Computed values

Formula, Space group, System, Method, Result
In5AlSb6, Pmm2, "O(i)^0 defect, 24-atom cell, from the pure elements", MACE-MPA-0 (machine-learned potential), energy of formation -2.06 eV
PbSn(11-20) surface, R-3m, 5.1 Å film, PBEsol, avg. NN distance rNN 3.207 Å; slab thickness between the outermost nuclei 3.257 Å; smallest interatomic separation 3.036 Å